Simulation summary

According to rVV10, Te incorporated on the I sublattice (TeI) in ICl [Cmcm, orthorhombic] (1 in 16) has a net magnetic moment of the simulation cell (spin only) of 1 μB and a maximum site-projected spin moment of 0.427 μB.